{"formula": "AlTi4MgN2", "sg": "P-6m2, hexagonal", "xc": "r²SCAN", "interband ε2 (0.5 eV)": 57, "interband ε2 (0.75 eV)": 49, "interband ε2 (1 eV)": 41, "interband ε2 (1.25 eV)": 25, "interband ε2 (1.5 eV)": 19, "interband ε2 (2 eV)": 18}
{"formula": "FeMn2GeN", "sg": "P4/mmm, tetragonal", "xc": "r²SCAN", "interband ε2 (3 eV)": 14, "interband ε2 (5 eV)": 8.0}
{"formula": "MgAu2In", "sg": "P2/m", "xc": "r²SCAN", "interband ε2 (3 eV)": 4.7, "interband ε2 (5 eV)": 3.1}
{"formula": "WTa", "sg": "Cm, monoclinic", "xc": "r²SCAN", "interband ε2 (3 eV)": 19, "interband ε2 (5 eV)": 17}